Computed values

Crystal & Case & Theory & Remark & Binding energy of the reactant to the surface (negative if bound) [eV] & ΔE_rxn with reactants and products at infinite separation [eV] & Reaction energy before product desorption (relative to isolated reactants) [eV] & Energy required to desorb the volatile reaction product [eV] \\
\hline
Ge(111) surface with each topmost Ge atom bonded to one H atom & etch step (*Ge)GeH2Cl + HCl(g) → *GeH + GeH2Cl2(g) (HCl breaking the last Ge-Ge back bond), 1.25 nm² supercell & r2SCAN+rVV10 & not checked against measurements & -0.25 & -0.03 & -0.25 & 0.23 \\